DFT results

v2-sregTM gives CuCrSe2 in R3m a largest spin moment on one atom of 2.991 μB.

LDA predicts that CaReBr5Cl in P1 (on the lattice of CaMnBr5Cl) has a largest spin moment on one atom of 2.094 μB.

MN15-L gives α-O in C2/m (at 4.5 gigapascals) a largest spin moment on one atom of 0.842 μB.

PBEsol gives NiPtF6 in R-3 (+1.5% biaxial strain in the (10-10) plane) a largest spin moment on one atom of 1.611 μB, an energy relative to the unstrained cell of 1.587 meV/atom and a mean in-plane stress, positive in tension of 1.419 GPa.

r2SCAN+rVV10 predicts that MnSiO3 in R-3 (+0.8% biaxial strain in the (0001) plane) has a largest spin moment on one atom of 4.495 μB.

optB86b-vdW+SOC predicts that FrOsF6 in R-3m has a largest spin moment on one atom of 2.027 μB and a largest orbital moment on one atom, in size of 0.149 μB.

optB86b-vdW gives Ca2VO3 in C2/m a largest spin moment on one atom of 2.290 μB.

AM05 predicts that MnPtF6 in R-3 (+1% strain applied along the [11-20] axis) has a largest spin moment on one atom of 4.454 μB.